## Mn5Al8 (R3m), Co substituting for Al (next to 8 Al and 4 Mn), 1 in 16
r2SCAN results
remark: doubtful: the cell isn't fully relaxed
density of states within about 0.4 eV of the Fermi level: 0.489 states/eV per atom
spin polarisation near the Fermi level: -29.09 %
net spin moment of the cell: 29.85 μB
largest spin moment on one atom: 3.456 μB

## C2 N3 Ti3 Zr2(100) surface (C2/m), 4.5 Å thick
r2SCAN results
work function: 4.08 eV

## MnAl (Pm-3m)
PBEsol+SOC results
density of states within about 0.4 eV of the Fermi level: 1.182 states/eV per atom
largest orbital moment on one atom, in size: 0.044 μB

## BaIrGa2 (R-3m)
PBEsol results
remark: without LO-TO splitting
highest zone-center phonon: 203 cm⁻¹

## C1 Sb2 Sc2 Y2 (I4/mmm), germanium atom occupying an antimony lattice site (GeSb), substituted fraction x = 1/10
r²SCAN+SOC results
remark: doubtful: it includes the strain energy of another functional's geometry
substitution energy: 0.36 eV

## Br2 Cd1 Cl1 Cs1 (P4/mmm)
r2SCAN results
electron effective mass: 0.21 electron masses

## MnFe2Al3, (101) film, about 8 Å thick ({310} on the underlying cubic axes)
PBEsol results
remark: doubtful
magnetic moment: 0.74 μB per atom

## Nb6 Pd1 V1 (I4/mmm), copper atom occupying a palladium lattice site (Cu_Pd), substituted fraction x = 1/4
MACE-MPA-0 (machine-learned potential) results
substitution energy: 0.97 eV

## Rb8K4AsP3 (Imm2)
HSE06 results
computed band gap: 0.57 eV

## Ag5 In4 (P-1), neutral silver vacancy (VAg) (next to 6 Ag and 6 In), In-rich environment, 36 atoms per supercell
HSE06 results
remark: doubtful: it includes the strain energy of another functional's geometry
formation energy: 0.39 eV

## Ru2Ni3Cu2 (R3m), (11-20) surface, 6.4 Å film
PBEsol results
surface energy: 2.49 J/m²

## In3 S6 Sb1 (P21/m), silicon atom occupying an antimony lattice site (SiSb), substituted fraction x = 1/4
PBEsol results
remark: doubtful: this method may have relaxed the cell to another structure than the given one
substitution energy: 0.54 eV

## ordered Mg0.75Zn0.25Pt (C2/m)
SCAN+rVV10 results
density of states within about 0.4 eV of the Fermi level: 0.230 states/eV per atom

## Ir2 Pt1 Rh9 (P4/mmm), palladium atom occupying a platinum lattice site (PdPt), substituted fraction x = 1/4
PBEsol results
density of states within about 0.4 eV of the Fermi level: 1.287 states/eV per atom

## Pd5 Sn1(110) surface (Cmme), 6.8 Å thick
r²SCAN+SOC results
remark: doubtful: it includes the strain energy of another functional's geometry
surface energy: 1.36 J/m²

## wurtzite-stannite Cu2HgSiS4, calcium atom occupying a copper lattice site (CaCu), substituted fraction x = 1/8
HSE06 results
remark: doubtful: it includes the strain energy of another functional's geometry
substitution energy: -1.43 eV